Calculated properties

Compound  Space group  Case  Method  Remark  ²⁷Al isotropic hyperfine coupling constant [MHz]  ²⁷Al dipolar hyperfine coupling b (A∥ = a_iso + 2b) [MHz]
sapphire (Al2O3)  -  Zr_Al–H_i center, charge +1, spin 1/2, about C1 symmetry, nucleus: Al with 6 O at 1.83 to 2.04 Å, 3.36 Å from the atom with the most spin  DFT-HSE06  this charge is never the stable one; the isotropic part lacks core polarization  8.41  1.43
monoclinic ZrO2  P21/c  Al on Zr's site next to Sc on Zr's site, charge -1, spin 1/2, about C1 symmetry, nucleus: Al with 6 O at 1.86 to 2.05 Å, part of the defect, 2.05 Å from the atom with the most spin  r²SCAN on HSE06 geometries  this charge is never the stable one; the isotropic part lacks core polarization  -19.1  0.76
wurtzite AlN  -  Y_Al–Y_Al center, charge -1, spin 1/2, about Cs symmetry, nucleus: Al with 4 N at 1.85 to 1.90 Å, 3.18 Å from the atom with the most spin, mean of 2 alike  PBEsol on HSE06 geometries  rough, as it's sensitive to the k-mesh; the isotropic part lacks core polarization  28.1  0.47
h-BN  -  Al_B–O_N center, at the measured lattice, charge 0, spin 1/2, about Cs symmetry, nucleus: Al with 3 N at 1.78 to 2.26 Å and 1 O at 1.88 Å, part of the defect, 2.34 Å from the atom with the most spin  DFT-HSE06  the isotropic part lacks core polarization  511  30.9